First-principles data

When tetragonal SrV$_{2}$F$_{12}$ [P$\bar{4}$m2, tetragonal] is calculated with r2SCAN+rVV10, the electric field gradient V$_{zz}$ at Sr is 1.97 ×10²¹ V/m², the (V$_{xx}$ − V$_{yy}$)/V$_{zz}$ at the Sr site is 0.00, the magnitude of e²qQ/h at the Sr site is 14.5 MHz, the highest-frequency Sr NQR line is 2.42 MHz, the electric field gradient V$_{zz}$ at V is 1.59 ×10²¹ V/m² and the (V$_{xx}$ − V$_{yy}$)/V$_{zz}$ at the V site is 0.99.
We ran r2SCAN meta-GGA on orthorhombic TmNiGa$_{2}$ [Cmcm, orthorhombic] and found that its electric field gradient V$_{zz}$ at Ni is 3.17 ×10²¹ V/m², its (V$_{xx}$ − V$_{yy}$)/V$_{zz}$ at the Ni site is 0.56, its magnitude of e²qQ/h at the Ni site is 12.4 MHz, its highest-frequency Ni NQR line is 6.53 MHz, its electric field gradient V$_{zz}$ at Ga is 6.08 ×10²¹ V/m² and its (V$_{xx}$ − V$_{yy}$)/V$_{zz}$ at the Ga site is 0.07.
We ran r2SCAN meta-GGA on hexagonal Au$_{2}$NbVS$_{4}$ [P$\bar{6}$m2, hexagonal] and found that its electric field gradient V$_{zz}$ at Nb is -5.80 ×10²¹ V/m², its (V$_{xx}$ − V$_{yy}$)/V$_{zz}$ at the Nb site is 0.07, its magnitude of e²qQ/h at the Nb site is 44.9 MHz, its highest-frequency Nb NQR line is 7.48 MHz, its electric field gradient V$_{zz}$ at V is -3.94 ×10²¹ V/m² and its (V$_{xx}$ − V$_{yy}$)/V$_{zz}$ at the V site is 0.88.
We ran r2SCAN meta-GGA on monoclinic Sc$_{2}$Ni$_{3}$Ga$_{9}$ [C2/c, monoclinic] and found that its electric field gradient V$_{zz}$ at Sc is 0.32 ×10²¹ V/m², its (V$_{xx}$ − V$_{yy}$)/V$_{zz}$ at the Sc site is 0.37, its magnitude of e²qQ/h at the Sc site is 1.69 MHz and its highest-frequency Sc NQR line is 0.357 MHz.